With PBE0-D3(BJ)//ωB97X-D3(BJ), we obtain for the electron-induced heterolytic dissociation Cr(CO)₄(N₂) → Cr(CO)₃(N₂)⁻ + CO⁺ in the gas phase (remark: not checked against measurements; the double hybrid and the other functionals disagree) a thermochemical threshold E_th(0 K) of 14.03 eV.